{"compound": "polar orthorhombic (Pca21) ZrO2 with uncompensated vacancies on 1.56% of the O sites", "system": "(001) film at +2% biaxial strain, Zr32O63 cell", "method": "r²SCAN+rVV10", "density [g/cm³]": 5.858, "effective polar phonon frequency [cm-1]": 289}
{"compound": "pristine TiN(100)", "system": "reaction MoO2Cl2 → MoO2Cl2* (between the inhibitors) at a full inhibitor layer of acetylacetone (enol) (bound by Hacac → C5H7O2* + ½ H2; 3.4 per nm²), less one molecule per cell,, in-plane cell area 1.78 nm²", "method": "optB88-vdW//r²SCAN+rVV10", "remark": "not checked against measurements; the top may be a constrained point on the way into the layer", "transition-state energy (relative to the separated reactants) [eV]": -0.91}
{"compound": "tetragonal (P42/nmc) ZrO₂:Sr with Sr at a cation-site fraction of 3.12% and compensating V_O at an O-site fraction of 1.56%", "system": "-1% biaxial strain relative to the polar phase's (001) plane, lowest-energy orientation for this phase, one Zr₃₁SrO₆₃ SQS cell", "method": "HSE06 on r²SCAN+rVV10 geometries", "remark": "not checked against measurements", "highest filled level relative to the polar Pca21 film's (aligned at the anions) [eV]": -0.05, "lowest empty level relative to the polar Pca21 film's (aligned at the anions) [eV]": 0.35}
{"compound": "initially bare Ge(100), with buckled dimers (p(2×2)), after adsorbing 3.1 N per nm²", "system": "1.28 nm² cell", "method": "r²SCAN+rVV10", "remark": "a rebuilt layer, which a real surface needn't reach", "mean Bader charge before the modification (surface Ge bonded to 1 N of the added atoms) [e]": 0.00, "mean Bader charge after the modification (surface Ge bonded to 1 N of the added atoms) [e]": 0.59, "mean length of the intact back bonds to Ge before the modification (surface Ge bonded to 1 N of the added atoms) [Å]": 2.495, "mean length of the intact back bonds to Ge after the modification (surface Ge bonded to 1 N of the added atoms) [Å]": 2.521}
{"compound": "In-Ga-Zn oxide (amorphous, 1:3:6 metal atomic ratio)", "system": "O atom (bonded to 1 Ga and 3 Zn at 1.84 to 2.07 Å), undefected host, quenched structure no. 3", "method": "HSE06 on r²SCAN geometries", "remark": "such values missed their lab check; a learned potential made the glass", "quadrupole coupling C_Q of ¹⁷O [MHz]": -2.09}
{"compound": "reaction Ti(CH3CH(CH3)O)2* → Ti(CH3CH(CH3)O)* + CH3CH(CH3)O* on Al-terminated Al3Ti(110)", "method": "RPBE//rev-vdW-DF2", "remark": "this method puts whole depositions too far uphill", "reaction energy (each species adsorbed separately) [eV]": 0.40}
{"compound": "P21/c HfO₂ co-doped with 6.25% La and 3.12% Ce on the cation sublattice, charge-compensated by vacancies on 1.56% of O sites", "system": "σ = 0, single SQS configuration, Hf₂₉La₂CeO₆₃", "method": "HSE", "remark": "not checked against measurements", "mean optical permittivity": 4.29}
{"compound": "threefold-coordinated Si atom bonded to two Si and one O, close to the interface of HfO₂/SiO₂ on Si(001)", "system": "0.6 Å into the Si from interface 1, the upper (001) face of Si against SiO2, total charge 0, reaction: Si-H + HCl → Si-Cl + H2", "method": "HISS", "remark": "one path at one site in one model; not checked against measurements", "forward barrier [eV]": 2.68}